Within r2SCAN with spin–orbit coupling, CsLa2CuSe3S (space group Cmcm) is found to have a SOC-induced valence-band spin splitting of 0.00 meV, a spin-splitting parameter α of the valence band of 0.00 eV Å, a conduction-band spin splitting Δc of 0.00 meV and a spin-splitting parameter α of the conduction band of 0.00 eV Å.

Within r2SCAN with spin–orbit coupling, YTaCo2Sb2 (yttrium tantalum cobalt antimonide) (space group Pmn2_1) is found to have a SOC-induced valence-band spin splitting of 2 meV, a conduction-band spin splitting Δc of 13 meV and a spin-splitting parameter α of the conduction band of 0.15 eV Å.

Within r2SCAN with spin–orbit coupling, C17H14O6 (space group P-1) is found to have a SOC-induced valence-band spin splitting of 0.00 meV, a spin-splitting parameter α of the valence band of 0.00 eV Å, a conduction-band spin splitting Δc of 0.00 meV and a spin-splitting parameter α of the conduction band of 0.00 eV Å.

Within r2SCAN with spin–orbit coupling, LaAuTe2 (lanthanum gold telluride) (space group Pm) is found to have a SOC-induced valence-band spin splitting of 69 meV, a spin-splitting parameter α of the valence band of 0.45 eV Å, a conduction-band spin splitting Δc of 120 meV and a spin-splitting parameter α of the conduction band of 0.52 eV Å.

C17H13BrClNO (space group P-1) was studied in r2SCAN with spin–orbit coupling, where its SOC-induced valence-band spin splitting equals 0.00 meV, its spin-splitting parameter α of the valence band equals 0.00 eV Å, its conduction-band spin splitting Δc equals 0.00 meV and its spin-splitting parameter α of the conduction band equals 0.00 eV Å.

Within r2SCAN with spin–orbit coupling, LiBH3 (space group C2/m) is found to have a SOC-induced valence-band spin splitting of 0.00 meV, a spin-splitting parameter α of the valence band of 0.00 eV Å, a conduction-band spin splitting Δc of 0.00 meV and a spin-splitting parameter α of the conduction band of 0.00 eV Å.

Cs2CaP4O12 (space group I-4) was studied in r2SCAN with spin–orbit coupling, where its SOC-induced valence-band spin splitting equals 5 meV and its conduction-band spin splitting Δc equals 0.00 meV.

Within r2SCAN with spin–orbit coupling, NaAuI6 (sodium gold iodide) (space group P-1) is found to have a SOC-induced valence-band spin splitting of 0.00 meV, a spin-splitting parameter α of the valence band of 0.00 eV Å, a conduction-band spin splitting Δc of 0.00 meV and a spin-splitting parameter α of the conduction band of 0.00 eV Å.

CdScF5 (space group C2/c) was studied in r2SCAN with spin–orbit coupling, where its SOC-induced valence-band spin splitting equals 0.00 meV, its spin-splitting parameter α of the valence band equals 0.00 eV Å, its conduction-band spin splitting Δc equals 0.00 meV and its spin-splitting parameter α of the conduction band equals 0.00 eV Å.

Within r2SCAN with spin–orbit coupling, the Fr-K-Ag-Bi compound FrK2Ag3Bi2 (space group R-3m) is found to have a SOC-induced valence-band spin splitting of 0.00 meV, a spin-splitting parameter α of the valence band of 0.00 eV Å, a conduction-band spin splitting Δc of 0.00 meV and a spin-splitting parameter α of the conduction band of 0.00 eV Å.

CsIn2Sn2Br7 (cesium indium tin bromide) (space group Imm2) was studied in r2SCAN with spin–orbit coupling, where its SOC-induced valence-band spin splitting equals 51 meV and its conduction-band spin splitting Δc equals 120 meV.

NbON (space group Fdd2) was studied in r2SCAN with spin–orbit coupling, where its SOC-induced valence-band spin splitting equals 0.00 meV, its conduction-band spin splitting Δc equals 0.00 meV and its spin-splitting parameter α of the conduction band equals 0.06 eV Å.

Within r2SCAN with spin–orbit coupling, C14H13NO (space group Pc) is found to have a SOC-induced valence-band spin splitting of 0.00 meV and a conduction-band spin splitting Δc of 0.00 meV.

Within r2SCAN with spin–orbit coupling, CsYI4 (cesium yttrium iodide) (space group C2/c) is found to have a SOC-induced valence-band spin splitting of 0.00 meV, a spin-splitting parameter α of the valence band of 0.00 eV Å, a conduction-band spin splitting Δc of 0.00 meV and a spin-splitting parameter α of the conduction band of 0.00 eV Å.

Within r2SCAN with spin–orbit coupling, ZnTeO3 (space group Pbca) is found to have a SOC-induced valence-band spin splitting of 0.00 meV, a spin-splitting parameter α of the valence band of 0.00 eV Å, a conduction-band spin splitting Δc of 0.00 meV and a spin-splitting parameter α of the conduction band of 0.00 eV Å.

Within r2SCAN with spin–orbit coupling, PbP2O6 (space group P2_1/c) is found to have a SOC-induced valence-band spin splitting of 0.00 meV, a spin-splitting parameter α of the valence band of 0.00 eV Å, a conduction-band spin splitting Δc of 0.00 meV and a spin-splitting parameter α of the conduction band of 0.00 eV Å.

Within r2SCAN with spin–orbit coupling, CsCuTiSe3 (cesium copper titanium selenide) (space group P2_1/m) is found to have a SOC-induced valence-band spin splitting of 0.00 meV, a spin-splitting parameter α of the valence band of 0.00 eV Å, a conduction-band spin splitting Δc of 0.00 meV and a spin-splitting parameter α of the conduction band of 0.00 eV Å.

Within r2SCAN with spin–orbit coupling, Rb3K3PbBr8 (rubidium potassium lead bromide) (space group R-3m) is found to have a SOC-induced valence-band spin splitting of 0.00 meV, a spin-splitting parameter α of the valence band of 0.00 eV Å, a conduction-band spin splitting Δc of 0.00 meV and a spin-splitting parameter α of the conduction band of 0.00 eV Å.

Within r2SCAN with spin–orbit coupling, Tl2PtBrCl3 (space group Amm2) is found to have a SOC-induced valence-band spin splitting of 0.00 meV and a conduction-band spin splitting Δc of 0.00 meV.

Cs3InCl4 (cesium indium chloride) (space group Cmcm) was studied in r2SCAN with spin–orbit coupling, where its SOC-induced valence-band spin splitting equals 0.00 meV, its spin-splitting parameter α of the valence band equals 0.00 eV Å, its conduction-band spin splitting Δc equals 0.00 meV and its spin-splitting parameter α of the conduction band equals 0.00 eV Å.

Within r2SCAN with spin–orbit coupling, C8H11N5O3 (space group P-1) is found to have a SOC-induced valence-band spin splitting of 0.00 meV, a spin-splitting parameter α of the valence band of 0.00 eV Å, a conduction-band spin splitting Δc of 0.00 meV and a spin-splitting parameter α of the conduction band of 0.00 eV Å.

Bi2O2S (space group P-3m1) was studied in r2SCAN with spin–orbit coupling, where its SOC-induced valence-band spin splitting equals 0.00 meV, its spin-splitting parameter α of the valence band equals 0.00 eV Å, its conduction-band spin splitting Δc equals 0.00 meV and its spin-splitting parameter α of the conduction band equals 0.00 eV Å.

Within r2SCAN with spin–orbit coupling, Cd6SnO8 (cadmium tin oxide) (space group Fm-3m) is found to have a SOC-induced valence-band spin splitting of 0.00 meV, a spin-splitting parameter α of the valence band of 0.00 eV Å, a conduction-band spin splitting Δc of 0.00 meV and a spin-splitting parameter α of the conduction band of 0.00 eV Å.

Within r2SCAN with spin–orbit coupling, RaAl(BO3)F2 (space group P-62c) is found to have a SOC-induced valence-band spin splitting of 9 meV and a conduction-band spin splitting Δc of 0.00 meV.

NaIrTl2H6 (sodium iridium thallium hydride) (space group P-3m1) was studied in r2SCAN with spin–orbit coupling, where its SOC-induced valence-band spin splitting equals 0.00 meV, its spin-splitting parameter α of the valence band equals 0.00 eV Å, its conduction-band spin splitting Δc equals 0.00 meV and its spin-splitting parameter α of the conduction band equals 0.00 eV Å.

Li11TiP5 (space group Cm) was studied in r2SCAN with spin–orbit coupling, where its SOC-induced valence-band spin splitting equals 0.00 meV and its conduction-band spin splitting Δc equals 24 meV.

Within r2SCAN with spin–orbit coupling, InSbS (space group C2/m) is found to have a SOC-induced valence-band spin splitting of 0.00 meV, a spin-splitting parameter α of the valence band of 0.00 eV Å, a conduction-band spin splitting Δc of 0.00 meV and a spin-splitting parameter α of the conduction band of 0.00 eV Å.

Within r2SCAN with spin–orbit coupling, K4Cd2PbSn (space group Amm2) is found to have a SOC-induced valence-band spin splitting of 10 meV, a spin-splitting parameter α of the valence band of 0.33 eV Å and a conduction-band spin splitting Δc of 7 meV.

AcCdIO6 (space group P312) was studied in r2SCAN with spin–orbit coupling, where its SOC-induced valence-band spin splitting equals 54 meV and its conduction-band spin splitting Δc equals 0.00 meV.

CsS2IO8 (space group C2/m) was studied in r2SCAN with spin–orbit coupling, where its SOC-induced valence-band spin splitting equals 0.00 meV, its spin-splitting parameter α of the valence band equals 0.00 eV Å, its conduction-band spin splitting Δc equals 0.00 meV and its spin-splitting parameter α of the conduction band equals 0.00 eV Å.

LiTaCl6 (lithium tantalum chloride) (space group P-31m) was studied in r2SCAN with spin–orbit coupling, where its SOC-induced valence-band spin splitting equals 0.00 meV, its spin-splitting parameter α of the valence band equals 0.00 eV Å, its conduction-band spin splitting Δc equals 0.00 meV and its spin-splitting parameter α of the conduction band equals 0.00 eV Å.

Within r2SCAN with spin–orbit coupling, BaLuIO6 (space group P312) is found to have a SOC-induced valence-band spin splitting of 54 meV and a conduction-band spin splitting Δc of 0.00 meV.